DFT results

Formula; Symmetry; System; Theory; Remark; Result; measured
AgCuAl2S4; I-4; H in an interstitial position (H_i); r2SCAN, against HSE06's band edges; -; "donor level below the CBM 1.46 eV; acceptor transition level relative to the valence band maximum 1.57 eV; depth ΔE of the deepest defect level from the closer of E_c and E_v 1.46 eV; E_f(H_i⁺, E_F = E_VBM) 0.48 eV"; -
Mn8Ir9Au5Al4; Cmmm; -; r2SCAN; -; "largest site-resolved magnetic moment 3.92 Bohr magnetons; μ_0M 0.00 T; unsigned degree of spin polarisation at E_F 1 %; energetic preference for ferromagnetism over the lowest-lying alternative ordering -107 meV per magnetic atom"; -
BiMg2V3O12; C2/c; -; r2SCAN+U; -; atomic volume 12.8 Å³/atom; -
Sc8InSe3S9; P-3m1; -; r2SCAN; -; atomic volume 24.3 Å³/atom; -
RbTaTeO6; Imma; -; HSE06; -; computed electronic band gap 4.22 eV; -
Zn2TeSe; R3m; (11-20) surface; r2SCAN+rVV10; -; surface energy 0.43 J/m²; -
Nb4Se9I4; P4/nmm; -; r2SCAN+rVV10; -; "Wulff-averaged surface energy 0.19 J/m²; surface area fraction of the dominant form on the equilibrium crystal shape 43 %; equilibrium crystal shape (ECS) flatness 2.22; elongation of the Wulff shape 1; particle sphericity from the Wulff construction 0.80; E_f of a 5 nm nanoparticle -0.624 eV/atom"; -
LiAlCr3VO8; R3m; -; r2SCAN+U; -; ΔE_f -2.59 eV/atom; -
Fr2Au; P-3m1; (0001) surface; r2SCAN+rVV10; -; surface energy 0.10 J/m²; -
SiO2(11-20) surface; P6222; -; r2SCAN; -; surface energy 0.97 J/m²; SiO2 (quartz, P3121): surface energy = 0.76 J/m² (single crystal, (11-20) face, 298 K, double cantilever cleavage)
Pd4AgTl3; P4/mmm; -; r2SCAN; -; atomic volume 18.1 Å³/atom; -
ordered Cs2Li2CuGaSe2.5S1.5; P2; neutral missing Ga atom (V_Ga); r2SCAN; -; total magnetic moment difference (cell with one vacancy minus perfect cell) 3 Bohr magnetons; -
TlF2; P63mc; (10-10) surface; r2SCAN; "about 0.7 eV less on a face of like energy; the crystal distorts in a learned potential"; "semilocal ionisation potential IP = E_vac − E_V 6.87 eV; electron affinity (semilocal DFT) 5.23 eV"; -
Li3AgIn4S8; P-4; -; the study of doping limits (r2SCAN, against HSE06's band edges); -; "p-type pinning energy relative to the VBM 0.61 eV; CBM energy minus n-type Fermi-level pinning energy 0.35 eV; doping limit (lesser of n-type and p-type) 0.35 eV"; -
BiSc3O6; Ia-3; -; r2SCAN; -; ΔE_f -3.12 eV/atom; -
Be2TiN2; P63/mmc; -; GW (G0W0 from r2SCAN); -; computed electronic band gap 1.20 eV; -